{"compound": "TiSnSe4", "space_group": "C2/m", "system": "sheet, 2 layers", "method": "DFT (PBEsol)", "E_vac − E_F [eV]": 5.7}
{"compound": "scandium aluminum indium nitride (Sc4AlInN6)", "space_group": "C2/m", "system": "(010) surface plane, t_film = 4.7 Å", "method": "DFT (PBEsol)", "mean NN distance [Å]": 2.125, "extent of the slab's atomic coordinates along the surface normal [Å]": 2.975, "shortest interatomic distance [Å]": 2.083}
{"compound": "high-temperature clinoenstatite (MgSiO3)", "system": "(001) surface plane, t_film = 4.9 Å", "method": "DFT-LDA", "remark": "doubtful: it includes the strain energy of another functional's geometry", "surface formation energy [J m-2]": 1.3}
{"compound": "yttrium aluminum nitride (Y3AlN4)", "space_group": "R-3m", "system": "(11-20) surface plane, t_film = 8.3 Å", "method": "HSEsol", "electron affinity (EA) [eV]": 2.0}
{"compound": "bismuth niobium vanadium oxide (Bi2NbVO8)", "space_group": "I-4m2", "system": "(100) surface plane, t_film = 11.1 Å", "method": "r2SCAN meta-GGA", "electron affinity (EA) [eV]": 4.6}
{"compound": "sodium iodide (NaI)", "system": "slab cut parallel to the (110) plane, about 11 Å thick, with rubidium in place of the outermost sodium", "method": "DFT (PBEsol)", "calculated direct gap E_g,dir [eV]": 3.231}
{"compound": "strontium calcium germanide (SrCaGe)", "space_group": "Pnma", "system": "(001) surface plane, t_film = 13.8 Å", "method": "DFT (PBE)", "surface formation energy [J m-2]": 0.6}
{"compound": "NbW3S7Se", "space_group": "Pm", "method": "PBE+D3(BJ)", "DOS near E_F (about ±0.4 eV) [states/eV per atom]": 0.236}
{"compound": "C40 TaGe2(0001) slab", "system": "t_film = 4.5 Å", "method": "DFT (PBE)", "remark": "doubtful: it includes the strain energy of another functional's geometry", "surface formation energy [J m-2]": 1.6}
{"compound": "half-Heusler ScAuSn(110) slab", "space_group": "F-43m", "system": "t_film = 11.5 Å", "method": "LAK", "E_vac − E_F [eV]": 4.2}
{"compound": "aluminum niobium oxide (AlNbO4)", "space_group": "Pbcn", "system": "(010) surface plane, t_film = 11.3 Å", "method": "r2SCAN meta-GGA", "E_vac − E_VBM [eV]": 7.1}
{"compound": "Mg5Ge", "space_group": "R32", "system": "Cd substituting for Mg (next to 3 Ge and 9 Mg), 1 in 20", "method": "RPBE", "remark": "doubtful", "DOS near E_F (about ±0.4 eV) [states/eV per atom]": 0.441}